Calculated properties

| compound | method | result |
|---|---|---|
| O₂ on O-covered Os(0001) (θ_O = 1/2 ML) at a strain of -4% | PET-MAD (a learned potential) | ΔE‡(O₂ dissociation) 0.00 eV; O₂ dissociative adsorption energy E_ads -4.87 eV |
| O₂ on a Re monolayer on Os(0001) under -4.2% strain with 3/4 ML of preadsorbed O | r2SCAN (VASP) | ΔE‡(O₂ dissociation) 0.48 eV; O₂ dissociative adsorption energy E_ads -5.12 eV; initial work function before O₂ adsorbs 6.33 eV |
| O₂ on 1 ML Rh/Ru(0001) at an oxygen coverage of 1/2 ML | PET-MAD (a learned potential) | ΔE‡(O₂ dissociation) 0.00 eV; O₂ dissociative adsorption energy E_ads -3.14 eV |
| O₂ on O-covered W(110) (θ_O = 1/4 ML) at a strain of +2% | BEEF-vdW (Quantum ESPRESSO) | ΔE‡(O₂ dissociation) 0.00 eV; O₂ dissociative adsorption energy E_ads -7.89 eV; initial work function before O₂ adsorbs 5.00 eV |
| O₂ on the clean (110) surface of molybdenum | the mean of r2SCAN and BEEF-vdW | ΔE‡(O₂ dissociation) 0.00 eV; O₂ dissociative adsorption energy E_ads -8.25 eV; initial work function before O₂ adsorbs 4.71 eV |
| O₂ on the clean (111) surface of gold | the mean of r2SCAN and BEEF-vdW | ΔE‡(O₂ dissociation) 1.7 eV; O₂ dissociative adsorption energy E_ads 0.102 eV; initial work function before O₂ adsorbs 5.36 eV |
| O₂ on O-covered Re(0001) (θ_O = 1/2 ML) at a strain of -4.8% | the mean of r2SCAN and BEEF-vdW | ΔE‡(O₂ dissociation) 0.29 eV; O₂ dissociative adsorption energy E_ads -5.36 eV; initial work function before O₂ adsorbs 5.95 eV |
| O₂ on an Os monolayer on Ir(111) under -1.5% strain with 3/4 ML of preadsorbed O | BEEF-vdW (Quantum ESPRESSO) | ΔE‡(O₂ dissociation) 0.50 eV; O₂ dissociative adsorption energy E_ads -2.27 eV |
| O₂ on 1 ML Cu/Ru(0001) at an oxygen coverage of 1/2 ML | PET-MAD (a learned potential) | ΔE‡(O₂ dissociation) 0.00 eV; O₂ dissociative adsorption energy E_ads -1.45 eV |
| O₂ on monolayer rhodium supported on iridium (111) at an oxygen coverage of 3/8 monolayer (oxygen placed next to the pair) | the mean of r2SCAN and BEEF-vdW | ΔE‡(O₂ dissociation) 0.25 eV; O₂ dissociative adsorption energy E_ads -2.23 eV; initial work function before O₂ adsorbs 6.11 eV |
| O₂ on 1 ML Au/Nb(110) at an oxygen coverage of 1/2 ML | PET-MAD (a learned potential) | ΔE‡(O₂ dissociation) 1.5 eV; O₂ dissociative adsorption energy E_ads 0.664 eV |
| O₂ on the oxygen-precovered (111) surface of platinum (1/2 monolayer O) | the mean of r2SCAN and BEEF-vdW | ΔE‡(O₂ dissociation) 1.4 eV; O₂ dissociative adsorption energy E_ads 0.583 eV; initial work function before O₂ adsorbs 6.11 eV |